Simulation summary

gaseous MoCl2(CO)⁻, quartet, anion of: carbonyldichloromolybdenum by r2SCAN-D4//ωB97X-D3(BJ) -> electronic energy of the doublet relative to the quartet 0.21 eV
OH-terminated amorphous HfO₂ (6.7 OH nm⁻²), inhibitor layer of aniline (bound by aniline + OH* → C6H6N* + H2O), surface cell area 1.19 nm² by HSE06-D3(BJ)//r2SCAN+rVV10 (remark: r2SCAN+rVV10 missed its lab check on layers' densities and losses; one patch of a glass that a learned potential made; the full layer is unfavourable at 200 °C and 100 Pa) -> saturation coverage (until sites run out or further molecules gain over 0.6 eV less than the first) 4.2 molecules per nm²
the reaction CH3NHCH2* → CH3NHCH* + H* on Mo(110) by harmonic transition-state theory on RPBE//rev-vdW-DF2 -> log10 of the forward rate constant in s⁻¹ (200 °C) 8.2, log10 of the forward rate constant in s⁻¹ (300 °C) 9.1, log10 of the forward rate constant in s⁻¹ (400 °C) 9.7, log10 of the backward rate constant in s⁻¹ (300 °C, per site at unit coverages) 5.2
CH₃C(CH₂)C(CH₃)CH₃ adsorbed on Ru/Si-terminated CsCl-type RuSi(110) by RPBE//rev-vdW-DF2 (remark: the same calculation in rev-vdW-DF2 missed its lab check) -> formation energy (against CH4(g) and H2(g)) 6.41 eV
a-InGaO (In:Ga = 3:1), O atom (neighbours In at 2.02 Å (which has 4 O), In at 2.06 Å (6 O), In at 2.22 Å (6 O); 3.05 Å from the defect) at an O vacancy holding one H (charge +1; as H on metal; the missing O was bonded to 3 In and 1 Ga; nearest metals Ga at 1.8 Å, In at 2.3 Å, In at 2.4 Å, In at 2.8 Å and In at 3.7 Å) by LAK ΔSCF on r2SCAN geometries (remark: not checked against measurements; a learned potential made the glass; without the cell's charged background, about 0.2 eV higher per unit of positive charge) -> core-level O 1s binding-energy shift (relative to its element's mean in the defect-free film) 0.35 eV
an isolated pair of neutral S and Os atoms, lowest electronic state found, head-on collision, by centre-of-mass energy by scalar-relativistic MP2 (remark: not checked against measurements; lacks spin-orbit coupling, which matters here) -> distance of closest approach (at 1 eV) 1.583 Å, distance of closest approach (at 3 eV) 1.538 Å, distance of closest approach (at 30 eV) 1.269 Å, distance of closest approach (at 100 eV) 1.042 Å
SiH3Me adsorbed on hydroxylated α-Al2O3(0001), with 15.3 bridging OH per nm², undissociated, 0.73 molecules/nm² by r2SCAN+rVV10 -> deformation energy of the surface 0.01 eV, deformation energy of the adsorbate 0.01 eV, interaction energy of the deformed adsorbate and surface -0.39 eV, nonlocal dispersion term of the adsorption energy -0.20 eV
wurtzite-structure Al₀.₇₅Sc₀.₂₅N with 8.33% of its cation sites occupied by B, σ = 0, single SQS configuration, Al₃₂Sc₁₂B₄N₄₈ by DFT-LDA (remark: the same calculation in r2SCAN+rVV10 missed its lab check) -> electromechanical coupling kt² 20.0 %
one hydrogen atom on defect-free free-standing hexagonal bilayer SiO₂, at its deepest site by RPBE-D3(0) on r2SCAN+rVV10 geometries -> net spin moment 1 μB
clean ruthenium (0001) surface, tricarbonyl(trimethylenemethane)ruthenium adsorbed on a full inhibitor layer of 2,2,6,6-tetramethyl-3,5-heptanedione (enol) (bound by Hthd → C11H19O2* + ½ H2; 1.9 per nm²), less one molecule per cell,, 1.57 nm² supercell, gas pressure 10 Pa by transition-state theory on rev-vdW-DF2//r2SCAN+rVV10 (remark: not checked against measurements; with estimated vibrations) -> log10 of the equilibrium fractional coverage by the intact molecule, ignoring reactions (250 °C) -4.3
clean copper (111) surface, reaction SiH2(NEt2)2 → SiH(NEt2)2* + H* (SiH2(NEt2)2 = bis(diethylamino)silane), surface cell area 1.48 nm² by rev-vdW-DF2//r2SCAN+rVV10 (remark: r2SCAN+rVV10 missed its lab check on barriers) -> activation barrier (from the adsorbed state) 0.09 eV, transition-state energy (relative to the separated reactants) -1.10 eV
the first transition state in the aqueous cleavage of the Ge-O bond of Ge(OH)3-OH by HF with H3O⁺, 3 further explicit waters, etchant at 1 mol/L, its parts already together, associative path; at this point: Ge-F forms and H transfer by B3LYP-D4/C-PCM -> Ge-O distance (bond to the leaving group) 1.793 Å, magnitude of the imaginary frequency 173 cm-1, Ge-F distance (forming bond) 2.340 Å, angle between the forming bond and the bond to the leaving group 81 degrees
shorted thin-film capacitor of wurtzite-structured Zn₀.₆₇Mg₀.₃₃O(0001) with Ta-terminated TaN(111) as top and bottom electrodes, 8 cation layers thick, ordered alloy with zigzag minority-cation chains, rock-salt TaN strained to match the film, single domain by r2SCAN+rVV10 (remark: not checked against measurements; an interface reacted) -> out-of-plane strain in the film's middle (relative to the bulk at the same in-plane lattice) -0.1 %
Al(CH₂CHCH₂)(CH₃)₂* → Al(CH₃)₂* + CH₂CHCH₂* on Al/Co-terminated CoAl(110) by harmonic transition-state theory on rev-vdW-DF2 (remark: this method missed its lab check on barriers; a bond is so stretched that an adsorbate may be little more than its pieces; only an estimate, as no saddle converged) -> log10 of the forward rate constant in s⁻¹ (200 °C) 12.4, log10 of the forward rate constant in s⁻¹ (300 °C) 12.6, log10 of the forward rate constant in s⁻¹ (400 °C) 12.7
tetragonal (P42/nmc) HfO2 with Ti on 12.5% of the cation sites, stress-free, one quasi-random Hf28Ti4O64 cell by r2SCAN+rVV10 (remark: the tetragonal cell is distorted, and is tetragonal only on average) -> effective coordination number of Ti 4.7, mean bond length of Ti 1.909 Å, effective coordination number of Hf 6.5, mean bond length of Hf 2.123 Å, effective coordination number of O 3.1, mean bond length of O 2.091 Å
disordered RuO2 layer on Ru(0001), with 3.8 OH per nm² (a model of ruthenium's native oxide), reaction SiMe3(NMe2) → C5H14NSi* + H* (by C-H scission; SiMe3(NMe2) = (dimethylamino)trimethylsilane), 1.57 nm² cell by optB88-vdW//r2SCAN+rVV10 (remark: r2SCAN+rVV10 missed its lab check on barriers; includes a change of the surface's moments; includes a rearrangement of the surface; its electronic state is in doubt; one patch of a glass that a learned potential made) -> activation barrier (from the adsorbed state) 1.18 eV
tetragonal (P42/nmc) phase of ZrO₂ doped with La on 6.25% of cation sites, with 1.56% of the O sites vacant for charge compensation, epitaxial constraint: polar phase (001), biaxial strain 0%, orientation of lowest energy for this phase, 1 SQS, Zr₃₀La₂O₆₃ by r2SCAN+rVV10 -> volume per cation site 34.49 Å³, mean in-plane stress (positive if tensile) 0.8 GPa
zinc-blende gallium phosphide, O_P, ground-state structure at each charge state q by HSE06 hybrid DFT (remark: not checked against measurements) -> change in formation energy at a hydrostatic volume change of -1.5% (charge -1, Fermi level at the valence band top) -135 meV, change in formation energy at a hydrostatic volume change of +1.5% (charge -1, Fermi level at the valence band top) 123 meV, change in formation energy at -2% biaxial strain in the (001) plane in the most favourable orientation (charge -1, Fermi level at the valence band top) -561 meV, change in formation energy at +2% biaxial strain in the (001) plane in the most favourable orientation (charge -1, Fermi level at the valence band top) -74 meV, change in formation energy at -1% strain under uniaxial stress along [110] in the most favourable orientation (charge -1, Fermi level at the valence band top) -180 meV, change in formation energy at +1% strain under uniaxial stress along [110] in the most favourable orientation (charge -1, Fermi level at the valence band top) -63 meV
gaseous AlCl2(OSiMe3)⁻, doublet, anion of: dichloro(trimethylsiloxo)aluminium by ωB97X-D3(BJ) -> Hirshfeld charge on the Al atom 0.17 e, Hirshfeld charge on each Cl atom -0.36 e, Hirshfeld charge on the trimethylsiloxo ligand -0.47 e, Hirshfeld spin population on the Al atom 0.79, Hirshfeld spin population on each Cl atom 0.08, Hirshfeld spin population on the trimethylsiloxo ligand 0.06
wurtzite Al₀.₇₅Sc₀.₂₅N with oxygen substituted on 6.25% of anion sites and a compensating cation-vacancy concentration of 2.08% of cation sites, (0001) thin film under -2% biaxial strain, one quasirandom Al₃₅Sc₁₂N₄₅O₃ supercell, monodomain state by DFT (PBEsol) (remark: not checked against measurements) -> elastic constant C11 316 GPa, elastic constant C12 158 GPa, elastic constant C13 123 GPa, elastic constant C33 276 GPa, elastic constant C44 81 GPa
aqueous-phase conversion of [TiOCl₂(H₂O)₃] to [TiCl₃(OH)(H₂O)₂] with uptake of Cl⁻ and H⁺ and release of H₂O by ωB97M-V/SMD//B3LYP-D4 with 12 explicit outer waters plus a DLPNO-CCSD(T) correction found without them (remark: not checked against measurements, and ωB97M-V/SMD's mean absolute error on binding constants is 1.8 log units) -> log10 of the equilibrium constant at 25 °C -6.7
the gas-phase reaction [Au(Me-amd)]2 → 2 Au(Me-amd), Me-amd: N,N'-dimethylacetamidinato by a collision-limit estimate on ωB97M-V//PBE0-D3(BJ) (remark: not checked against measurements) -> log10 of an upper bound on the high-pressure rate constant in s⁻¹ (200 °C) -30.8, log10 of an upper bound on the high-pressure rate constant in s⁻¹ (300 °C) -21.7, log10 of an upper bound on the high-pressure rate constant in s⁻¹ (400 °C) -15.3
aqueous [TeOF4(OH)]⁻, octahedral, singlet by B3LYP-D4/C-PCM with no outer waters -> shortest bond length from Te to F 1.943 Å, longest bond length from Te to F 1.953 Å, bond length from Te to oxo 1.828 Å, bond length from Te to hydroxide 1.952 Å
electron-induced dipolar dissociation of gaseous GeF₂ into F⁻ and GeF⁺ by ωB97M-V//ωB97X-D3(BJ) (remark: not checked against measurements) -> thermochemical threshold energy at 0 K 9.73 eV